Calculated properties

zincblende InP, substitutional silicon impurity at the phosphorus site (Si_P), charge 0, spin 1/2, about Cs symmetry, nucleus: In with 3 P at 2.55 to 2.59 Å and 1 Si at 2.56 Å, 2.56 Å from the atom with the most spin, mean of 2 alike by r2SCAN on HSE06 geometries (remark: sensitive to the k-mesh) → atomic spin population (Voronoi partitioning) 0.011 electrons
MgO [Fm-3m], Zr on Mg's site, charge +1, spin 1/2, about D4h symmetry, nucleus: Zr with 6 O at 2.10 to 2.18 Å, part of the defect and with the most spin by DD-PBE0 on HSE06 geometries → atomic spin population (Voronoi partitioning) 0.695 electrons